Al(hfac)(CH3)2 adsorbed on Ru(0001), hfac: hexafluoroacetylacetonate
functional: rev-vdW-DF2
remark: some starts fell apart, so it may be short-lived
largest O-C bond length inside the adsorbate: 1.43 Å
longest C–C bond in the adsorbed species: 1.53 Å
largest C-F bond length inside the adsorbate: 1.38 Å